Ag migration by the vacancy mechanism in Al3Sc (Pm-3m) (on Al's site, paired with a vacancy of Al) was studied in r²SCAN (remark: this method missed its lab check), where its activation energy for diffusion with a frozen-in vacancy concentration equals 1.17 eV.

Vacancy-mediated Cu diffusion in cubic AlNi (Pm-3m) (replacing aluminum, with an aluminum-site vacancy as its partner) was studied in r²SCAN (remark: this method missed its lab check), where its activation energy for diffusion with a frozen-in vacancy concentration equals 2.35 eV.